Simulation summary

In-Ga-Zn oxide (amorphous, 3:2:1 metal atomic ratio), O atom (bonded to 3 In; 3.63 Å from the defect) at interstitial H (charge -1; as H on metal; nearest metals In at 1.8 Å, In at 1.9 Å, In at 2.7 Å, In at 3.0 Å and Zn at 3.2 Å) by DFT (r2SCAN) (remark: such values missed their lab check; a learned potential made the glass; usually not the lowest form at this charge) => oxygen-17 quadrupolar coupling C_Q 5.39 MHz, quadrupolar asymmetry parameter ηQ 0.39
Ga2O3 (amorphous), O atom (bonded to 3 Ga at 1.80 to 1.95 Å), sample 7, generated by quenching, no defect introduced by DFT (r2SCAN) (remark: such values missed their lab check; a learned potential made the glass; the sign means little, as η is near 1) => oxygen-17 quadrupolar coupling C_Q 4.79 MHz, quadrupolar asymmetry parameter ηQ 0.93
a-InGaZnO4 (cooling rate 3 K/ps), O atom (bonded to 1 In, 1 Ga and 1 Zn; 2.59 Å from the defect) at an O vacancy (charge +2; the missing O was bonded to 2 In, 1 Ga and 1 Zn; nearest metals Zn at 2.3 Å, Ga at 2.3 Å, In at 2.4 Å, In at 2.4 Å and Zn at 3.7 Å) by LAK on r2SCAN geometries (remark: such values missed their lab check; a learned potential made the glass) => oxygen-17 quadrupolar coupling C_Q 4.79 MHz
In-Ga-Zn oxide (amorphous, 1:1:2 metal atomic ratio), O atom (bonded to 1 In, 1 Ga and 1 Zn; to 1 In, 1 Ga and 2 Zn without the defect; 3.60 Å from the defect) at an O vacancy (charge +2; the missing O was bonded to 1 Ga and 3 Zn; nearest metals Zn at 1.7 Å, Zn at 2.4 Å, Ga at 2.4 Å, Zn at 3.0 Å and Ga at 3.3 Å) by DFT (r2SCAN) (remark: such values missed their lab check; a learned potential made the glass; includes a lasting rearrangement of the glass) => oxygen-17 quadrupolar coupling C_Q 5.69 MHz, quadrupolar asymmetry parameter ηQ 0.12
In-Ga-Zn oxide (amorphous, 1:3:6 metal atomic ratio), O atom (bonded to 1 In and 3 Zn; 2.82 Å from the defect) at an O vacancy holding one H (charge +1; as H on metal; the missing O was bonded to 1 Ga and 3 Zn; nearest metals Zn at 1.6 Å, Ga at 2.3 Å, Zn at 2.5 Å, Ga at 3.0 Å and Zn at 3.2 Å) by LAK on r2SCAN geometries (remark: such values missed their lab check; a learned potential made the glass) => oxygen-17 quadrupolar coupling C_Q -2.34 MHz
amorphous Ga-Zn-O with Ga:Zn = 5:1, O atom (bonded to 3 Ga; 3.04 Å from the defect) at an O vacancy with two H 2.7 and 4.2 Å away (charge +2; as one H on metal and a hydroxyl; the missing O was bonded to 3 Ga; the metals nearest to the vacant site are Ga at 2.0 Å, Ga at 2.1 Å, Ga at 2.4 Å, Ga at 2.8 Å and Ga at 3.4 Å) by DFT (r2SCAN) (remark: such values missed their lab check; a learned potential made the glass) => oxygen-17 quadrupolar coupling C_Q 6.27 MHz, quadrupolar asymmetry parameter ηQ 0.11
amorphous Ga-Zn-O with Ga:Zn = 1:2, O atom (bonded to 1 Ga and 3 Zn; 2.67 Å from the defect) at an O vacancy holding one H (charge -1; as H on metal; the missing O was bonded to 4 Zn; nearest metals Zn at 1.8 Å, Zn at 1.8 Å, Zn at 2.0 Å, Zn at 2.2 Å and Ga at 3.1 Å) by DFT (r2SCAN) (remark: such values missed their lab check; a learned potential made the glass; it may ionize in a larger cell; metals trap two of the electrons, and in HSE06 such forms are almost never as stable as charge +1) => oxygen-17 quadrupolar coupling C_Q -4.25 MHz, quadrupolar asymmetry parameter ηQ 0.24
In-Ga-Zn oxide (amorphous, 1:2:1 metal atomic ratio), O atom (bonded to 1 In and 2 Ga; to 1 In, 2 Ga and 1 Zn without the defect; 2.33 Å from the defect) at an O vacancy (charge 0; the missing O was bonded to 1 In and 2 Ga; nearest metals Ga at 1.4 Å, Ga at 1.5 Å, In at 3.3 Å, In at 3.4 Å and Ga at 3.5 Å) by DFT (r2SCAN) (remark: such values missed their lab check; a learned potential made the glass; includes a lasting rearrangement of the glass) => oxygen-17 quadrupolar coupling C_Q -3.26 MHz, quadrupolar asymmetry parameter ηQ 0.84
amorphous In-Zn-O with In:Zn = 1:5, O atom (bonded to 1 In and 3 Zn; 2.13 Å from the defect) at an O vacancy with one H 4.0 Å away (charge -1; as H on metal; the missing O was bonded to 4 Zn; the metals nearest to the vacant site are In at 1.9 Å, Zn at 2.0 Å, Zn at 2.0 Å, Zn at 2.0 Å and In at 3.2 Å) by LAK on r2SCAN geometries (remark: such values missed their lab check; a learned potential made the glass; it may ionize in a larger cell; metals trap two of the electrons, and in HSE06 such forms are almost never as stable as charge +1) => oxygen-17 quadrupolar coupling C_Q 1.86 MHz
In-Ga-Zn oxide (amorphous, 3:1:1 metal atomic ratio), O atom (bonded to 1 In and 2 Ga; 2.55 Å from the defect) at interstitial H (charge -1; as H on metal; nearest metals In at 1.9 Å, In at 1.9 Å, Ga at 3.2 Å, Ga at 3.3 Å and Ga at 3.3 Å) by LAK on r2SCAN geometries (remark: such values missed their lab check; a learned potential made the glass; usually not the lowest form at this charge) => oxygen-17 quadrupolar coupling C_Q 3.56 MHz
amorphous In-Zn-O with In:Zn = 2:1, O atom (bonded to 2 In and 1 Zn; to 2 In and 2 Zn without the defect; 3.99 Å from the defect) at an O vacancy (charge +2; the missing O was bonded to 3 In and 1 Zn; nearest metals In at 2.3 Å, In at 2.3 Å, In at 2.6 Å, Zn at 2.7 Å and In at 3.3 Å) by HSE06 on r2SCAN geometries (remark: such values missed their lab check; a learned potential made the glass; includes a lasting rearrangement of the glass) => oxygen-17 quadrupolar coupling C_Q 5.37 MHz
In-Ga-Zn oxide (amorphous, 10:1:1 metal atomic ratio), O atom (bonded to 1 In, 1 Ga and 1 Zn; 2.99 Å from the defect) at interstitial H (charge -1; as H on metal; nearest metals In at 1.7 Å, Zn at 2.2 Å, Ga at 3.0 Å, In at 3.1 Å and In at 3.5 Å) by LAK on r2SCAN geometries (remark: such values missed their lab check; a learned potential made the glass; usually not the lowest form at this charge; includes a lasting rearrangement of the glass; the sign means little, as η is near 1) => oxygen-17 quadrupolar coupling C_Q 4.29 MHz
amorphous In-Ga-O with In:Ga = 2:1, O atom (bonded to 2 In and 1 Ga at 1.84 to 2.32 Å), sample 5, generated by quenching, no defect introduced by HSE06 on r2SCAN geometries (remark: such values missed their lab check; a learned potential made the glass) => oxygen-17 quadrupolar coupling C_Q 3.92 MHz
amorphous In-Ga-Zn oxide (In:Ga:Zn = 2:3:1), O atom (bonded to 2 In, 1 Ga and 1 Zn at 1.90 to 2.40 Å), defect-free, quenched sample 8 by DFT (r2SCAN) (remark: such values missed their lab check; a learned potential made the glass) => oxygen-17 quadrupolar coupling C_Q 3.85 MHz, quadrupolar asymmetry parameter ηQ 0.86
amorphous In-Zn-O with In:Zn = 1:2, O atom (bonded to 2 In and 2 Zn at 2.02 to 2.33 Å), sample 3, generated by quenching, no defect introduced by DFT (r2SCAN) (remark: such values missed their lab check; a learned potential made the glass) => oxygen-17 quadrupolar coupling C_Q 1.58 MHz, quadrupolar asymmetry parameter ηQ 0.66
In-Ga-Zn oxide (amorphous, 5:1:3 metal atomic ratio), O atom (bonded to 2 In and 2 Zn; 2.98 Å from the defect) at an O vacancy (charge 0; the missing O was bonded to 3 In and 1 Zn; nearest metals Zn at 1.7 Å, In at 2.0 Å, In at 2.2 Å, In at 2.8 Å and Zn at 3.0 Å) by LAK on r2SCAN geometries (remark: such values missed their lab check; a learned potential made the glass; it may ionize in a larger cell) => oxygen-17 quadrupolar coupling C_Q 4.23 MHz
amorphous Ga-Zn-O with Ga:Zn = 2:1, O atom (bonded to 2 Ga and 1 Zn at 1.87 to 1.96 Å), sample 4, generated by quenching, no defect introduced by DFT (r2SCAN) (remark: such values missed their lab check; a learned potential made the glass) => oxygen-17 quadrupolar coupling C_Q 5.17 MHz, quadrupolar asymmetry parameter ηQ 0.25
amorphous In-Ga-O with In:Ga = 1:1, O atom (bonded to 1 In and 2 Ga; 3.50 Å from the defect) at interstitial H (charge +1; as a hydroxyl; nearest metals Ga at 2.4 Å, Ga at 2.7 Å, In at 2.8 Å, In at 2.8 Å and In at 2.8 Å) by DFT (r2SCAN) (remark: such values missed their lab check; a learned potential made the glass) => oxygen-17 quadrupolar coupling C_Q 5.19 MHz, quadrupolar asymmetry parameter ηQ 0.14
amorphous In-Ga-O with In:Ga = 1:2, O atom (bonded to 2 In and 1 Ga at 1.93 to 2.16 Å), sample 6, generated by quenching, no defect introduced by HSE06 on r2SCAN geometries (remark: such values missed their lab check; a learned potential made the glass) => oxygen-17 quadrupolar coupling C_Q 3.76 MHz
amorphous In-Zn oxide (In:Zn = 5:1), O atom (bonded to 3 In; 2.95 Å from the defect) at interstitial H (charge -1; as H on metal; nearest metals In at 1.9 Å, In at 1.9 Å, In at 2.3 Å, In at 3.0 Å and Zn at 3.6 Å) by HSE06 on r2SCAN geometries (remark: such values missed their lab check; a learned potential made the glass; usually not the lowest form at this charge) => oxygen-17 quadrupolar coupling C_Q 4.92 MHz
amorphous Ga-Zn oxide (Ga:Zn = 1:5), O atom (bonded to 4 Zn; 3.40 Å from the defect) at an O vacancy holding one H (charge -1; as H on metal; the missing O was bonded to 4 Zn; nearest metals Zn at 1.6 Å, Zn at 1.7 Å, Zn at 1.7 Å, Zn at 2.2 Å and Zn at 3.5 Å) by HSE06 on r2SCAN geometries (remark: such values missed their lab check; a learned potential made the glass; metals trap two of the electrons, and in HSE06 such forms are almost never as stable as charge +1) => oxygen-17 quadrupolar coupling C_Q 4.90 MHz
amorphous In-Ga-Zn oxide (In:Ga:Zn = 1:3:2), O atom (bonded to 1 In, 1 Ga and 1 Zn; 3.47 Å from the defect) at an O vacancy with one H 2.5 Å away (charge -1; as H on metal; the missing O was bonded to 2 In, 1 Ga and 1 Zn; the metals nearest to the vacant site are In at 1.8 Å, In at 1.9 Å, Ga at 2.3 Å, Zn at 2.5 Å and Zn at 3.7 Å) by LAK on r2SCAN geometries (remark: such values missed their lab check; a learned potential made the glass; metals trap two of the electrons, and in HSE06 such forms are almost never as stable as charge +1) => oxygen-17 quadrupolar coupling C_Q 4.59 MHz
amorphous In-Ga-O with In:Ga = 1:5, O atom (bonded to 2 Ga; 3.57 Å from the defect) at interstitial H (charge +1; as a hydroxyl; nearest metals Ga at 2.5 Å, In at 2.6 Å, Ga at 2.6 Å, Ga at 2.7 Å and In at 2.8 Å) by DFT (r2SCAN) (remark: such values missed their lab check; a learned potential made the glass; the sign means little, as η is near 1) => oxygen-17 quadrupolar coupling C_Q -4.84 MHz, quadrupolar asymmetry parameter ηQ 0.94
amorphous In2O3, O atom (bonded to 3 In at 2.08 to 2.17 Å), defect-free, quenched sample 6 by HSE06 on r2SCAN geometries (remark: such values missed their lab check; a learned potential made the glass) => oxygen-17 quadrupolar coupling C_Q 4.11 MHz
amorphous Ga-Zn-O with Ga:Zn = 1:1, O atom (bonded to 2 Ga and 1 Zn at 1.83 to 1.92 Å), sample 7, generated by quenching, no defect introduced by HSE06 on r2SCAN geometries (remark: such values missed their lab check; a learned potential made the glass; the sign means little, as η is near 1) => oxygen-17 quadrupolar coupling C_Q 4.40 MHz
In-Ga-Zn oxide (amorphous, 2:1:3 metal atomic ratio), O atom (bonded to 2 In and 1 Ga; 1.56 Å from the defect) at interstitial H (charge -1; as a hydroxyl; nearest metals Zn at 2.3 Å, In at 2.5 Å, Zn at 2.6 Å, In at 2.8 Å and In at 2.8 Å) by LAK on r2SCAN geometries (remark: such values missed their lab check; a learned potential made the glass; it may ionize in a larger cell; metals trap two of the electrons, and in HSE06 such forms are almost never as stable as charge +1) => oxygen-17 quadrupolar coupling C_Q 2.19 MHz
amorphous In-Ga-O with In:Ga = 3:1, O atom (bonded to 3 In and 1 Ga at 2.08 to 2.29 Å), sample 5, generated by quenching, no defect introduced by HSE06 on r2SCAN geometries (remark: such values missed their lab check; a learned potential made the glass) => oxygen-17 quadrupolar coupling C_Q -3.10 MHz
amorphous In-Zn-O with In:Zn = 1:1, O atom (bonded to 2 In and 2 Zn; 3.29 Å from the defect) at interstitial H (charge -1; as H on metal; nearest metals Zn at 1.6 Å, Zn at 1.7 Å, In at 3.3 Å, Zn at 3.5 Å and In at 3.6 Å) by HSE06 on r2SCAN geometries (remark: such values missed their lab check; a learned potential made the glass; usually not the lowest form at this charge) => oxygen-17 quadrupolar coupling C_Q 3.14 MHz